DFT results

Formula; Space group; Method; Shear modulus [GPa]; Young's modulus [GPa]
LiVMoO6; C2/m; r2SCAN+rVV10; 32; 81